{"compound": "charge-compensated La/Sc co-doped polar orthorhombic Hf0.5Zr0.5O2 (Pca2_1) with La on 3.12% and Sc on 3.12% of cation sites and vacancies on 1.56% of O sites", "system": "σ = 0, Hf15Zr15LaScO63 SQS (one configuration), monodomain, direction 1 = longest axis, direction 3 = +P defined from the fluorite structure", "method": "r²SCAN+rVV10", "e33 (clamped-ion) [C/m²]": 0.60, "internal-relaxation part of the piezoelectric stress coefficient e33 [C/m²]": -2.12, "clamped-ion C33 [GPa]": 427}
{"compound": "polar orthorhombic (Pca21) ZrO2 with uncompensated vacancies on 3.12% of the O sites", "system": "(111) film at 0% biaxial strain, Zr32O62 cell, single domain, axis 1 the long one and 3 along the polarization as counted from fluorite", "method": "r²SCAN+rVV10", "e33 (clamped-ion) [C/m²]": 0.67, "internal-relaxation part of the piezoelectric stress coefficient e33 [C/m²]": -2.69, "clamped-ion C33 [GPa]": 403}
{"compound": "charge-compensated La/Ce co-doped polar orthorhombic HfO2 (Pca2_1) with La on 12.5% and Ce on 6.25% of cation sites and vacancies on 3.12% of O sites", "system": "σ = 0, Hf26La4Ce2O62 SQS (one configuration), monodomain, direction 1 = longest axis, direction 3 = +P defined from the fluorite structure", "method": "r²SCAN+rVV10", "remark": "the polar phase is strongly distorted", "e33 (clamped-ion) [C/m²]": 0.39, "internal-relaxation part of the piezoelectric stress coefficient e33 [C/m²]": -1.10, "clamped-ion C33 [GPa]": 420}
{"compound": "Ca/Ta co-substituted wurtzite AlN with cation-site fractions of 33.3% Ca and 16.7% Ta", "system": "0 GPa, Al24Ca16Ta8N48 quasirandom supercell, single configuration, one polar domain", "method": "r²SCAN+rVV10", "remark": "functionals disagree widely", "e33 (clamped-ion) [C/m²]": -0.38, "internal-relaxation part of the piezoelectric stress coefficient e33 [C/m²]": 2.48}
{"compound": "polar orthorhombic ZrO2 with Ge substituting for 9.38% of the cations", "system": "σ = 0, Zr29Ge3O64 SQS (one configuration), monodomain, direction 1 = longest axis, direction 3 = +P defined from the fluorite structure", "method": "r²SCAN+rVV10", "remark": "the polar phase is strongly distorted", "e33 (clamped-ion) [C/m²]": 0.52, "internal-relaxation part of the piezoelectric stress coefficient e33 [C/m²]": -2.79, "clamped-ion C33 [GPa]": 443}
{"compound": "polar orthorhombic ZrO2 with Ce substituting for 6.25% of the cations", "system": "coherently strained (001) film, 0% biaxial, disorder represented by one Zr30Ce2O64 quasirandom cell, single ferroelectric domain, 1-axis long, 3-axis parallel to the fluorite-referenced polarization", "method": "r²SCAN+rVV10", "e33 (clamped-ion) [C/m²]": 0.66, "internal-relaxation part of the piezoelectric stress coefficient e33 [C/m²]": -2.43, "clamped-ion C33 [GPa]": 417}
{"compound": "Zn/Zr co-substituted wurtzite AlN with cation-site fractions of 16.7% Zn and 16.7% Zr", "system": "(0001) film, equibiaxial strain -3%, one SQS realization (Al32Zn8Zr8N48), single polarization domain", "method": "r²SCAN+rVV10", "e33 (clamped-ion) [C/m²]": -0.80, "internal-relaxation part of the piezoelectric stress coefficient e33 [C/m²]": 2.19, "clamped-ion C33 [GPa]": 459}
{"compound": "wurtzite AlN with 33.3% Lu on the cation sublattice", "system": "(0001) film, equibiaxial strain +3%, one SQS realization (Al32Lu16N48), single polarization domain", "method": "r²SCAN+rVV10", "e33 (clamped-ion) [C/m²]": -0.28, "internal-relaxation part of the piezoelectric stress coefficient e33 [C/m²]": 3.20, "clamped-ion C33 [GPa]": 341}
{"compound": "polar orthorhombic (Pca21) ZrO2 with Ca on 3.12% of the cation sites and compensating vacancies on 1.56% of the O sites", "system": "(111) film at +3% biaxial strain, one quasi-random Zr31CaO63 cell, single domain, axis 1 the long one and 3 along the polarization as counted from fluorite", "method": "r²SCAN+rVV10", "e33 (clamped-ion) [C/m²]": 0.56, "internal-relaxation part of the piezoelectric stress coefficient e33 [C/m²]": -1.87, "clamped-ion C33 [GPa]": 404}
{"compound": "wurtzite GaN with 8.33% Sc on the cation sublattice", "system": "(0001) film, equibiaxial strain -1%, one SQS realization (Ga44Sc4N48), single polarization domain", "method": "r²SCAN+rVV10", "e33 (clamped-ion) [C/m²]": -0.92, "internal-relaxation part of the piezoelectric stress coefficient e33 [C/m²]": 1.75, "clamped-ion C33 [GPa]": 452}
{"compound": "polar orthorhombic Hf0.5Zr0.5O2 with Ti substituting for 6.25% of the cations", "system": "coherently strained (111) film, -3% biaxial, disorder represented by one Hf15Zr15Ti2O64 quasirandom cell, single ferroelectric domain, 1-axis long, 3-axis parallel to the fluorite-referenced polarization", "method": "r²SCAN+rVV10", "e33 (clamped-ion) [C/m²]": 0.66, "internal-relaxation part of the piezoelectric stress coefficient e33 [C/m²]": -3.02, "clamped-ion C33 [GPa]": 471}
{"compound": "Mg-substituted polar orthorhombic Hf0.5Zr0.5O2 with Mg on 3.12% of cation sites and 1.56% of the O sites vacant to compensate it", "system": "coherently strained (001) film, -3% biaxial, disorder represented by one Zr16Hf15MgO63 quasirandom cell, single ferroelectric domain, 1-axis long, 3-axis parallel to the fluorite-referenced polarization", "method": "r²SCAN+rVV10", "remark": "functionals disagree widely", "e33 (clamped-ion) [C/m²]": 0.66, "internal-relaxation part of the piezoelectric stress coefficient e33 [C/m²]": -0.89}
{"compound": "Ca/Ti co-substituted wurtzite AlN with cation-site fractions of 8.33% Ca and 8.33% Ti", "system": "(0001) film, equibiaxial strain 0%, one SQS realization (Al40Ca4Ti4N48), single polarization domain", "method": "r²SCAN+rVV10", "e33 (clamped-ion) [C/m²]": -0.50, "internal-relaxation part of the piezoelectric stress coefficient e33 [C/m²]": 2.17, "clamped-ion C33 [GPa]": 421}
{"compound": "wurtzite Al0.67Sc0.33N with Be on 8.33% of the cation sites and O on 8.33% of the anion sites", "system": "stress-free, one quasi-random Al28Sc16Be4N44O4 cell, single domain", "method": "r²SCAN+rVV10", "remark": "functionals disagree widely", "e33 (clamped-ion) [C/m²]": -0.47, "internal-relaxation part of the piezoelectric stress coefficient e33 [C/m²]": 3.02}
{"compound": "polar orthorhombic (Pca21) Hf0.5Zr0.5O2", "system": "coherently strained (001) film, +1% biaxial, disorder represented by one Hf16Zr16O64 quasirandom cell, single ferroelectric domain, 1-axis long, 3-axis parallel to the fluorite-referenced polarization", "method": "r²SCAN+rVV10", "e33 (clamped-ion) [C/m²]": 0.62, "internal-relaxation part of the piezoelectric stress coefficient e33 [C/m²]": -2.45, "clamped-ion C33 [GPa]": 430}
{"compound": "wurtzite Al0.67Sc0.33N with Ca on 12.5% of the cation sites and compensating vacancies on 4.17% of the N sites", "system": "stress-free, one quasi-random Al26Sc16Ca6N46 cell, single domain", "method": "r²SCAN+rVV10", "remark": "linear only in small strains", "e33 (clamped-ion) [C/m²]": -0.31, "internal-relaxation part of the piezoelectric stress coefficient e33 [C/m²]": 3.42, "clamped-ion C33 [GPa]": 315}
{"compound": "wurtzite GaN with 16.7% La on the cation sublattice", "system": "(0001) film, equibiaxial strain -2%, one SQS realization (Ga40La8N48), single polarization domain", "method": "r²SCAN+rVV10", "e33 (clamped-ion) [C/m²]": -1.06, "internal-relaxation part of the piezoelectric stress coefficient e33 [C/m²]": 1.70, "clamped-ion C33 [GPa]": 393}
{"compound": "Ni-substituted polar orthorhombic ZrO2 with Ni on 9.38% of cation sites and 4.69% of the O sites vacant to compensate it", "system": "σ = 0, Zr29Ni3O61 SQS (one configuration), monodomain, direction 1 = longest axis, direction 3 = +P defined from the fluorite structure", "method": "r²SCAN+rVV10", "e33 (clamped-ion) [C/m²]": 0.50, "internal-relaxation part of the piezoelectric stress coefficient e33 [C/m²]": -1.17, "clamped-ion C33 [GPa]": 421}
{"compound": "wurtzite GaN with 25% Sc on the cation sublattice", "system": "(0001) film, equibiaxial strain -3%, one SQS realization (Ga36Sc12N48), single polarization domain", "method": "r²SCAN+rVV10", "e33 (clamped-ion) [C/m²]": -1.04, "internal-relaxation part of the piezoelectric stress coefficient e33 [C/m²]": 1.77, "clamped-ion C33 [GPa]": 427}
{"compound": "o-ZrO2 (Pca2₁, polar) with 1.56% of O sites vacant and uncompensated", "system": "epitaxial (001) film, 0% in-plane biaxial strain, Zr32O63 supercell, single domain, 1 = long axis, 3 = direction of P with fluorite as reference", "method": "r²SCAN+rVV10", "e33 (clamped-ion) [C/m²]": 0.67, "internal-relaxation part of the piezoelectric stress coefficient e33 [C/m²]": -2.52, "clamped-ion C33 [GPa]": 413}
{"compound": "V-doped polar orthorhombic (Pca2_1) Hf0.5Zr0.5O2 with V on 12.5% of the cation sites and compensating vacancies on 3.12% of the cation sites", "system": "σ = 0, Zr14Hf13V4O64 SQS (one configuration), monodomain, direction 1 = longest axis, direction 3 = +P defined from the fluorite structure", "method": "r²SCAN+rVV10", "e33 (clamped-ion) [C/m²]": 0.50, "internal-relaxation part of the piezoelectric stress coefficient e33 [C/m²]": -3.15, "clamped-ion C33 [GPa]": 431}
{"compound": "polar orthorhombic (Pca21) HfO2 with Ni on 3.12% of the cation sites and compensating vacancies on 1.56% of the O sites", "system": "stress-free, one quasi-random Hf31NiO63 cell, single domain, axis 1 the long one and 3 along the polarization as counted from fluorite", "method": "r²SCAN+rVV10", "e33 (clamped-ion) [C/m²]": 0.58, "internal-relaxation part of the piezoelectric stress coefficient e33 [C/m²]": -1.85, "clamped-ion C33 [GPa]": 446}
{"compound": "Pca2₁ HfO2 with Y on 6.25% and Ta on 6.25% of the cation sites", "system": "coherently strained (001) film, -2% biaxial, disorder represented by one Hf28Y2Ta2O64 quasirandom cell, single ferroelectric domain, 1-axis long, 3-axis parallel to the fluorite-referenced polarization", "method": "r²SCAN+rVV10", "e33 (clamped-ion) [C/m²]": 0.66, "internal-relaxation part of the piezoelectric stress coefficient e33 [C/m²]": -1.50, "clamped-ion C33 [GPa]": 468}
{"compound": "polar orthorhombic (Pca21) Hf0.5Zr0.5O2 with Ge on 6.25% of the cation sites", "system": "(001) film at -3% biaxial strain, one quasi-random Hf15Zr15Ge2O64 cell, single domain, axis 1 the long one and 3 along the polarization as counted from fluorite", "method": "r²SCAN+rVV10", "remark": "functionals disagree widely", "e33 (clamped-ion) [C/m²]": 0.61, "internal-relaxation part of the piezoelectric stress coefficient e33 [C/m²]": -1.10}
{"compound": "polar orthorhombic (Pca21) ZrO2 with Y on 12.5% of the cation sites and compensating vacancies on 3.12% of the O sites, with the dopants filling adjacent cation planes in turn, normal to the polar phase's b axis", "system": "stress-free, Zr28Y4O62 cell, single domain, axis 1 the long one and 3 along the polarization as counted from fluorite", "method": "r²SCAN+rVV10", "remark": "the polar phase is strongly distorted; functionals disagree widely", "e33 (clamped-ion) [C/m²]": 0.44, "internal-relaxation part of the piezoelectric stress coefficient e33 [C/m²]": -0.84}
{"compound": "Mg/Ge co-substituted wurtzite GaN with cation-site fractions of 4.17% Mg and 4.17% Ge", "system": "0 GPa, Ga44Mg2Ge2N48 quasirandom supercell, single configuration, one polar domain", "method": "r²SCAN+rVV10", "e33 (clamped-ion) [C/m²]": -0.84, "internal-relaxation part of the piezoelectric stress coefficient e33 [C/m²]": 1.65, "clamped-ion C33 [GPa]": 459}
{"compound": "polar orthorhombic Hf0.5Zr0.5O2 with C substituting for 12.5% of the cations", "system": "σ = 0, Hf14Zr14C4O64 SQS (one configuration), monodomain, direction 1 = longest axis, direction 3 = +P defined from the fluorite structure", "method": "r²SCAN+rVV10", "remark": "functionals disagree widely", "e33 (clamped-ion) [C/m²]": 0.47, "internal-relaxation part of the piezoelectric stress coefficient e33 [C/m²]": -0.99}
{"compound": "wurtzite AlN with Zn on 8.33% of the cation sites and Si on 8.33% of the cation sites", "system": "(0001) film at -1% biaxial strain, one quasi-random Al40Zn4Si4N48 cell, single domain", "method": "r²SCAN+rVV10", "e33 (clamped-ion) [C/m²]": -0.53, "internal-relaxation part of the piezoelectric stress coefficient e33 [C/m²]": 1.75, "clamped-ion C33 [GPa]": 504}
{"compound": "Sc-substituted polar orthorhombic HfO2 with Sc on 6.25% of cation sites and 1.56% of the O sites vacant to compensate it", "system": "coherently strained (111) film, -2% biaxial, disorder represented by one Hf30Sc2O63 quasirandom cell, single ferroelectric domain, 1-axis long, 3-axis parallel to the fluorite-referenced polarization", "method": "r²SCAN+rVV10", "e33 (clamped-ion) [C/m²]": 0.60, "internal-relaxation part of the piezoelectric stress coefficient e33 [C/m²]": -2.12, "clamped-ion C33 [GPa]": 472}
{"compound": "Zn/Hf co-substituted wurtzite GaN with cation-site fractions of 8.33% Zn and 8.33% Hf", "system": "(0001) film, equibiaxial strain -2%, one SQS realization (Ga40Zn4Hf4N48), single polarization domain", "method": "r²SCAN+rVV10", "e33 (clamped-ion) [C/m²]": -0.99, "internal-relaxation part of the piezoelectric stress coefficient e33 [C/m²]": 1.79, "clamped-ion C33 [GPa]": 464}
{"compound": "Ca/Ge co-substituted wurtzite AlN with cation-site fractions of 16.7% Ca and 16.7% Ge", "system": "0 GPa, Al32Ca8Ge8N48 quasirandom supercell, single configuration, one polar domain", "method": "r²SCAN+rVV10", "e33 (clamped-ion) [C/m²]": -0.50, "internal-relaxation part of the piezoelectric stress coefficient e33 [C/m²]": 1.65, "clamped-ion C33 [GPa]": 409}
{"compound": "In/Y co-substituted wurtzite AlN with cation-site fractions of 12.5% In and 12.5% Y", "system": "0 GPa, Al36In6Y6N48 quasirandom supercell, single configuration, one polar domain", "method": "r²SCAN+rVV10", "e33 (clamped-ion) [C/m²]": -0.54, "internal-relaxation part of the piezoelectric stress coefficient e33 [C/m²]": 2.24, "clamped-ion C33 [GPa]": 401}